Task: estimate the r²SCAN result for Ca₄AgGa₃ (space group Pmm2).
Answer: mean Ca Bader volume 16.2 Å³, mean Ag Bader volume 37.3 Å³ and mean Ga Bader volume 36.0 Å³